crystal; symmetry; case; method; remark; energy relative to the Imm2 order [meV/atom]
Hg3S2Te; Cc, no. 9; P1 ordered phase; HSE; doubtful: it includes the strain energy of another functional's geometry; -0.759
antimony arsenide; Pmma, no. 51; Pmma site ordering, fraction of unlike pairs = 67%; RPA@r²SCAN; -; 39.06